compound & space group & system & method & remark & result \\
\hline
tetragonal RhPd2In4 & #139 & neutral rhodium antisite on the palladium site (Rh_{Pd}), relative to the pure elements, supercell of 28 atoms & PET-OMat-S (machine-learned potential) & - & formation energy 0.11 eV \\
Co2Ge (dicobalt germanide) & - & (100) surface slab, approximately 7 Å thick & DFT-PBEsol & - & work function 4.66 eV \\
Y5SbSe4 & C2/m & P substituting for Se (site 2 of 2), 1 in 20 & DFT-PBEsol & - & substitution energy -0.19 eV \\
D022 TaAl3 & I4/mmm & - & OFR2 & - & density of states within about 0.4 eV of the Fermi level 0.182 states/eV per atom \\
rock-salt PbSe & Fm-3m & Y substituting for Pb, 1 in 16 & DFT-HSE06 & doubtful & substitution energy -2.96 eV \\
huanzalaite (magnesium tungstate) & - & phosphorus substitutional on oxygen (P_{O}) (next to 1 W), 1/16 substitution & DFT-r2SCAN & - & net spin moment of the cell 1 μB; largest spin moment on one atom 0.364 μB \\
monoclinic GeSiN2O & #7 & sulfur substitutional on nitrogen (S_{N}) (site 1 of 4), 1/16 substitution & DFT-PBEsol & doubtful: two programs disagree under PBEsol & substitution energy 3.48 eV \\
cubic NiRh3Al8 & #221 & - & DFT-PBEsol & - & volume 16.0 Å³ per atom \\
MnFe2Pt2Ni & P4/mmm & Ag substituting for Fe (site 3 of 3), 1 in 16 & DFT-PBEsol & not the ground state & substitution energy 0.97 eV \\
monoclinic Mg6Pd8SbAs & #10 & - & DFT-r2SCAN & - & mean distance from Sb to its 8 nearest neighbours 2.773 Å; mean distance from As to its 8 nearest neighbours 2.715 Å \\
monoclinic Sc2TaNbO8 & #3 & - & DFT-r2SCAN & - & volume 11.7 Å³ per atom \\
monoclinic CaAgCu3Ni & #8 & - & PBEsol+DMFT & - & largest lasting moment of a d shell in the paramagnet 0.098 μB; largest instantaneous moment of a d shell 0.933 μB; mass enhancement of the quasiparticles 1.191 \\
trigonal SnGe14Si & #156 & - & DFT-HSE06 & - & formation energy 0.04 eV per atom \\
monoclinic NbB4 & #12 & - & PET-OMat-S (machine-learned potential) & - & shear modulus (Hill average) 174.7 GPa; Young's modulus (Hill average) 417.9 GPa; Poisson's ratio (Hill average) 0.196; longitudinal speed of sound in a polycrystal 9.708 km/s; transverse speed of sound in a polycrystal 5.969 km/s; elastic Debye temperature 935.2 K \\
ilmenite-type magnesium metagermanate(10-11) slab & - & 16.4 Å thick & DFT-r2SCAN & - & ionization energy 6.18 eV \\
tetragonal Rb2TeBr4I2(101) slab & #87 & 6.4 Å thick & BEEF-vdW & doubtful: it includes the strain energy of another functional's geometry & surface energy 0.10 J/m² \\
triclinic Y6As2Sb3Bi & #2 & germanium substitutional on antimony (Ge_{Sb}) (site 2 of 2), 1/12 substitution & DFT-HSE06 & - & density of states within about 0.4 eV of the Fermi level 0.122 states/eV per atom \\
orthorhombic NpSi & #63 & - & PBEsol+SOC & - & density of states within about 0.2 eV of the Fermi level 2.055 states/eV per atom \\
monoclinic HfTi5V2N4 & #6 & - & HISS+SOC & - & density of states within about 0.4 eV of the Fermi level 0.304 states/eV per atom \\
tetragonal Au3InSb2(100) slab & #139 & 5.9 Å thick & BEEF-vdW & - & work function 4.67 eV \\
TiSi7C8 & Cm & P substituting for C (site 6 of 8), 1 in 16 & AM05 & doubtful: the moment doesn't fit the electron count, so bands are partly filled on this k-mesh & net spin moment of the cell 0.834 μB; largest spin moment on one atom 0.314 μB \\
monoclinic MgZn3S2Se2 & #6 & - & SevenNet-0 (machine-learned potential) & - & bulk modulus 58 GPa \\
6H-BaFeO3 & P63/mmc & - & r²SCAN+rVV10 & - & formation energy -2.32 eV per atom \\
tetragonal IrCuZnGa(100) slab & #119 & 3.8 Å thick & HSE12 & - & density of states within about 0.2 eV of the Fermi level 0.254 states/eV per atom \\